Calculated properties

Formula	Symmetry	Theory	Formation enthalpy [eV atom⁻¹]
PdAsP	P213	r2SCAN	-0.4
Be4ZnS5	Imm2	HSE06	-1.1